Calculations on Zn substituting for Al (site 1 of 2) in InAl5N6 (P31m) (1 in 15) with DFT (r2SCAN) yield a total spin magnetic moment of the cell of 0.999 Bohr magnetons and a largest atomic spin magnetic moment of 0.338 Bohr magnetons.

Calculations on Cd at the In position in corundum-type indium(III) oxide (R-3c) (25% Cd-doped) with DFT (PBEsol) yield a total spin magnetic moment of the cell of 1 Bohr magnetons and a largest atomic spin magnetic moment of 0.167 Bohr magnetons.

With PBE+D3(BJ), we obtain for Br at the Te position in SbScSe$_{2}$Te (R3m) (substituted fraction x = 1/7) an a-axis lattice constant of 3.969 Å, a cell length c of 28.69 Å, an average bond length at the dopant site (3 nearest neighbors) of 2.761 Å and a relative variation of the volume per atom of -0.490 %.

Calculations on a (10-10) film of Pd (about 9 Å thick) with DFT (PBEsol) yield a calculated E$_{gap}$ of 0.0 eV.

With DFT (r2SCAN), we obtain for a neutral Nb-on-Ru antisite in Heusler NbRu$_{2}$Al (32-atom simulation cell, with respect to the elemental phases) an E$_{f}$ of 2.6 eV.

With PBE0@PBE, we obtain for Ge$_{2}$Si$_{3}$O$_{10}$ (C2) a calculated max. energy gap near E$_{F}$ of 7.150 eV and a calculated HOMO-LUMO gap of 7.150 eV.

With PBEsol+D3(BJ), we obtain for the neutral O vacancy (3-fold site) in sodium zinc oxide Na$_{2}$Zn$_{2}$O$_{3}$ (P2$_{1}$/c) (28-atom simulation cell, with respect to the elemental phases) (remark: doubtful: it includes the strain energy of another functional's geometry) an E$_{f}$ of 4.1 eV.

Calculations on the (001) facet of MnP-type palladium monosilicide (Pnma) (t$_{film}$ = 12.3 Å) with WC yield a work function Φ of 4.6 eV.